First-principles data

According to PBEsol, USi3 (space group Pm-3m) has an ω_log of 22.6 meV and a product λ⟨ω²⟩ of EPC constant and mean square phonon frequency of 124 meV².
At the PBEsol level, MgGa₂ (space group Imma, orthorhombic) shows an ω_log of 7.1 meV, a defect-free London length λL of 35 nm, an intrinsic coherence length ξ0 of 164 nm, a superconducting gap variation over the Fermi surface of 33 % and a product λ⟨ω²⟩ of EPC constant and mean square phonon frequency of 142 meV².
According to PBEsol, Ta4Cu3 (space group P6/mmm) has an ω_log of 13.2 meV, a defect-free London length λL of 62 nm, an intrinsic coherence length ξ0 of 196 nm, a superconducting gap variation over the Fermi surface of 55 % and a product λ⟨ω²⟩ of EPC constant and mean square phonon frequency of 127 meV².
According to PBEsol, Zr2TiAlH (space group P4/mmm) has an ω_log of 18.9 meV, a defect-free London length λL of 68 nm, an intrinsic coherence length ξ0 of 85 nm, a superconducting gap variation over the Fermi surface of 41 % and a product λ⟨ω²⟩ of EPC constant and mean square phonon frequency of 374 meV².
At the PBEsol level, BiPdTe (space group P213) shows an ω_log of 9.3 meV, a defect-free London length λL of 63 nm, an intrinsic coherence length ξ0 of 3104 nm and a product λ⟨ω²⟩ of EPC constant and mean square phonon frequency of 53 meV².
According to PBEsol, niobium monoxide (NbO) (space group Pm3̄m, cubic) has an ω_log of 26.7 meV, a defect-free London length λL of 43 nm, an intrinsic coherence length ξ0 of 401 nm, a superconducting gap variation over the Fermi surface of 96 % and a product λ⟨ω²⟩ of EPC constant and mean square phonon frequency of 500 meV².
At the PBEsol level, MgZn2-type ZrRe₂ shows an ω_log of 14.2 meV, a defect-free London length λL of 67 nm, an intrinsic coherence length ξ0 of 32 nm, a superconducting gap variation over the Fermi surface of 25 % and a product λ⟨ω²⟩ of EPC constant and mean square phonon frequency of 220 meV².
At the PBEsol level, L12 yttrium trialuminide (space group Pm3̄m, cubic) shows an ω_log of 24.0 meV and a product λ⟨ω²⟩ of EPC constant and mean square phonon frequency of 179 meV².
At the PBEsol level, Ti3MoC4 (space group Pm-3m) shows an ω_log of 25.7 meV, a defect-free London length λL of 48 nm, an intrinsic coherence length ξ0 of 55 nm, a superconducting gap variation over the Fermi surface of 74 % and a product λ⟨ω²⟩ of EPC constant and mean square phonon frequency of 1278 meV².
At the PBEsol level, LaLuZn₂ (space group Fm3̄m, cubic) shows an ω_log of 9.1 meV, a defect-free London length λL of 78 nm, an intrinsic coherence length ξ0 of 30 nm, a superconducting gap variation over the Fermi surface of 40 % and a product λ⟨ω²⟩ of EPC constant and mean square phonon frequency of 123 meV².
At the r2SCAN level, IrAs2 (space group Pa-3) shows an ω_log of 12.6 meV, a λL (clean limit, r2SCAN) of 89 nm, a ξ0 (clean limit, r2SCAN) of 6 nm, a Fermi-surface variation of the superconducting energy gap Δ calculated with r2SCAN of 12 % and a r2SCAN product λ⟨ω²⟩ of EPC constant and mean square phonon frequency of 487 meV².
At the PBEsol level, BaCuS₂ (space group P4/nmm, tetragonal) shows an ω_log of 15.9 meV and a product λ⟨ω²⟩ of EPC constant and mean square phonon frequency of 127 meV².
According to PBEsol, Ta4GaC3 (space group R-3m) has an ω_log of 17.2 meV, a defect-free London length λL of 67 nm, an intrinsic coherence length ξ0 of 85 nm, a superconducting gap variation over the Fermi surface of 36 % and a product λ⟨ω²⟩ of EPC constant and mean square phonon frequency of 852 meV².
At the PBEsol level, Li₂PdH₃ (space group Immm, orthorhombic) shows an ω_log of 42.7 meV, a defect-free London length λL of 47 nm, an intrinsic coherence length ξ0 of 64 nm, a superconducting gap variation over the Fermi surface of 90 % and a product λ⟨ω²⟩ of EPC constant and mean square phonon frequency of 3264 meV².
At the PBEsol level, LiPdBeAl (space group F-43m) shows an ω_log of 21.4 meV, a defect-free London length λL of 29 nm, an intrinsic coherence length ξ0 of 1114 nm and a product λ⟨ω²⟩ of EPC constant and mean square phonon frequency of 429 meV².
According to PBEsol, SrGa₂Si (space group Cmcm, orthorhombic) has an ω_log of 14.5 meV, a defect-free London length λL of 57 nm, an intrinsic coherence length ξ0 of 2591 nm and a product λ⟨ω²⟩ of EPC constant and mean square phonon frequency of 158 meV².
At the PBEsol level, AgAu (space group P-6m2) shows an ω_log of 9.9 meV and a product λ⟨ω²⟩ of EPC constant and mean square phonon frequency of 26 meV².
At the PBEsol level, LaRhIr₂Ga₂ (space group Cmmm, orthorhombic) shows an ω_log of 9.0 meV, a defect-free London length λL of 50 nm, an intrinsic coherence length ξ0 of 89 nm, a superconducting gap variation over the Fermi surface of 95 %, a product λ⟨ω²⟩ of EPC constant and mean square phonon frequency of 120 meV² and a depairing current density Jd of the defect-free crystal of 46 MA/cm².
At the PBEsol level, LiRuGa₂ (space group Fm3̄m, cubic) shows an ω_log of 10.5 meV, a defect-free London length λL of 39 nm, an intrinsic coherence length ξ0 of 209 nm, a superconducting gap variation over the Fermi surface of 33 % and a product λ⟨ω²⟩ of EPC constant and mean square phonon frequency of 153 meV².
At the PBEsol level, HfZrB2 (space group Amm2) shows an ω_log of 25.2 meV, a defect-free London length λL of 48 nm, an intrinsic coherence length ξ0 of 545 nm, a superconducting gap variation over the Fermi surface of 92 % and a product λ⟨ω²⟩ of EPC constant and mean square phonon frequency of 559 meV².
At the PBEsol level, Li₂ScIn (space group Fm3̄m, cubic) shows an ω_log of 18.0 meV and a product λ⟨ω²⟩ of EPC constant and mean square phonon frequency of 79 meV².
At the PBEsol level, Zr₄RhCu (space group I422, tetragonal) shows an ω_log of 12.8 meV, a defect-free London length λL of 88 nm, an intrinsic coherence length ξ0 of 21 nm, a superconducting gap variation over the Fermi surface of 25 % and a product λ⟨ω²⟩ of EPC constant and mean square phonon frequency of 203 meV².
At the PBEsol level, Ac₂Cu₂Se (space group R3̄m, rhombohedral) shows an ω_log of 6.7 meV, a defect-free London length λL of 69 nm, an intrinsic coherence length ξ0 of 2037 nm and a product λ⟨ω²⟩ of EPC constant and mean square phonon frequency of 47 meV².
According to PBEsol, DyIr₃B₂ (space group P6/mmm, hexagonal) has an ω_log of 10.5 meV, a defect-free London length λL of 60 nm, an intrinsic coherence length ξ0 of 81 nm, a superconducting gap variation over the Fermi surface of 95 % and a product λ⟨ω²⟩ of EPC constant and mean square phonon frequency of 407 meV².
At the PBEsol level, LaOs2Ge2 (space group I4/mmm) shows an ω_log of 12.2 meV and a product λ⟨ω²⟩ of EPC constant and mean square phonon frequency of 82 meV².
At the PBEsol level, LiPtGa₂ (space group Fm3̄m, cubic) shows an ω_log of 11.5 meV, a defect-free London length λL of 33 nm, an intrinsic coherence length ξ0 of 2970 nm and a product λ⟨ω²⟩ of EPC constant and mean square phonon frequency of 126 meV².
According to PBEsol, ScMoC₂ (space group P6₃/mmc, hexagonal) has an ω_log of 25.8 meV, a defect-free London length λL of 75 nm, an intrinsic coherence length ξ0 of 3 nm, a superconducting gap variation over the Fermi surface of 27 % and a product λ⟨ω²⟩ of EPC constant and mean square phonon frequency of 2613 meV².
According to PBEsol, Sc₃AlO (space group Pm3̄m, cubic) has an ω_log of 25.8 meV and a product λ⟨ω²⟩ of EPC constant and mean square phonon frequency of 309 meV².
According to PBEsol, ZnAl2 (space group P-3m1) has an ω_log of 17.5 meV, a defect-free London length λL of 24 nm, an intrinsic coherence length ξ0 of 759 nm, a superconducting gap variation over the Fermi surface of 27 % and a product λ⟨ω²⟩ of EPC constant and mean square phonon frequency of 309 meV².
At the PBEsol level, PdTl₂ (space group I4/mcm, tetragonal) shows an ω_log of 7.1 meV, a defect-free London length λL of 47 nm, an intrinsic coherence length ξ0 of 760 nm and a product λ⟨ω²⟩ of EPC constant and mean square phonon frequency of 38 meV².
According to PBEsol, Ba2AgGa (space group Amm2) has an ω_log of 6.4 meV, a defect-free London length λL of 102 nm, an intrinsic coherence length ξ0 of 142 nm, a superconducting gap variation over the Fermi surface of 94 % and a product λ⟨ω²⟩ of EPC constant and mean square phonon frequency of 44 meV².
At the PBEsol level, KNa3Ra2 (space group P63/mmc) shows an ω_log of 5.2 meV and a product λ⟨ω²⟩ of EPC constant and mean square phonon frequency of 13 meV².